First-principles data

At the r²SCAN+U level, CoGeAsO6 (C2/c, monoclinic) shows a mean electron mass of 6.70 electron masses.
At the DFT-r2SCAN level, AuCu2Hf (Pmmn, orthorhombic) shows an energy of formation of -0.29 eV per atom.
According to DFT-r2SCAN, FeCrGe2 (P2_1, monoclinic) has a magnetisation of 0.87 T and a spin polarisation at Fermi level of -68 %.
According to DFT-r2SCAN, MnFeCo2 (P4/mmm) has a plasma frequency of 4.48 eV, a rms Fermi velocity of 5.36 ×10⁵ m/s, a resistivity times mean free path of 14.9 ×10⁻¹⁶ Ω m², a lowest plasma frequency of 4.42 eV, a highest plasma frequency of 4.60 eV and a resistivity times mean free path along best axis of 13.8 ×10⁻¹⁶ Ω m².
At the r²SCAN+rVV10 level, diyttrium trichloride (C2/m, monoclinic) shows a bulk over shear modulus of 1.63, a longitudinal sound speed of 4.24 km/s, a transverse sound speed of 2.46 km/s, a mean sound speed of 2.73 km/s, a Debye temperature of 276 K and a minimum lattice thermal conductivity of 0.59 W/(m K).
At the DFT-r2SCAN level, La6PtO12 (R-3) shows an electron mass (in the ab plane) of 6.0 m_e and an electron mass (along c) of 4.5 m_e.
According to DFT-r2SCAN, AuAg2Cu (P4mm, tetragonal) has a volume of 15.9 Å³ per atom.
At the DFT-r2SCAN level, ordered Ta0.75Nb0.25Mo2 (Immm, orthorhombic) shows an elastic constant (C44) of 98.7 GPa, an elastic constant (C55) of 97.2 GPa and an elastic constant (C66) of 149 GPa.